amorphous InGaZnO4 (cooled at 3 K/ps), O atom (neighbours Ga at 1.82 Å (which has 4 O), Zn at 1.89 Å (3 O), In at 2.23 Å (6 O); 2.67 Å from the defect) at an O vacancy (charge 0; the missing O was bonded to 1 Ga and 2 Zn; nearest metals Zn at 1.5 Å, Ga at 1.7 Å, Zn at 1.9 Å, Zn at 3.2 Å and Zn at 3.5 Å) | r²SCAN with a full core hole (remark: such values missed their lab check; a learned potential made the glass) | shift in the O K-edge absorption threshold with respect to the same atom without the defect: -0.22 eV | change in oxygen K-edge X-ray absorption centroid energy from that of the same atom without the defect: -0.05 eV